With GGA-PBE, we obtain for a Ga_Si center in C3GeSi4 (P-43m) (6.25% Ga doping) (remark: doubtful) a mean distance between the dopant and its 4 nearest neighbours of 2.166 Å. With GGA-PBE, we obtain for Rb2Cd8As3P3 (P2/m) a formation energy referenced to the R-3m phases of RbCd4As3 and RbCd4P3 of 3.212 meV per atom. With SevenNet-l3i5+D3(BJ) (machine-learned potential), we obtain for a neutral V_Si center in Se2Si (Ibam) (supercell size: 36 atoms, chemical potential limit: Se-rich) an E_f of 1.85 eV. With GGA-PBE, we obtain for a Sb_Bi center in BiCu (P63/mmc) (1/16 substitution) (remark: doubtful: it includes the strain energy of another functional's geometry) a substitution energy of -0.12 eV. With GGA-PBE, we obtain for the (100) AlLaO3 surface (I4/mcm) (slab thickness = 8.1 Å) a mean nearest-neighbour distance of 1.976 Å, a slab thickness d between the centres of the outermost atoms of 7.393 Å and a minimum interatomic distance of 1.829 Å. Calculations on the (11-20) C2GaNb surface (P-3m1) (slab thickness = 8.8 Å) with GGA-PBEsol yield a D(E) averaged from about 0.2 eV below to about 0.2 eV above EF of 0.185 states/eV per atom. With GGA-PBEsol, we obtain for the (11-20) AgF2H surface (R-3m) (slab thickness = 5.6 Å) a slab thickness d between the centres of the outermost atoms of 3.572 Å and a minimum interatomic distance of 1.138 Å. With vdW-DF-cx, we obtain for the (110) ordered Ge0.5Si0.5O2 surface (C2221) (slab thickness = 5.1 Å) an ionisation energy of 8.53 eV. Calculations on a Si_Ga center in ordered In0.75Ga0.25Se0.75S0.25 (P3m1) (1/4 substitution) with r2SCAN+D3(BJ) yield a calculated energy of the lowest unoccupied state relative to the highest occupied state of 0.000 eV. With r²SCAN, we obtain for a neutral V_As center in ordered InAs0.5P0.5 (P-4m2) (vs. pure elements, 32 atoms/cell) (remark: doubtful: it includes the strain energy of another functional's geometry) an E_f of 2.75 eV. With LDA, we obtain for Cu2FN (P-4m2) a D(E) averaged from about 0.4 eV below to about 0.4 eV above EF of 0.361 states/eV per atom. Calculations on a neutral O interstitial in wurtzite GaN (P63mc) (36-atom cell) with GGA-PBEsol yield a maximum atomic displacement in the host lattice of 0.532 Å.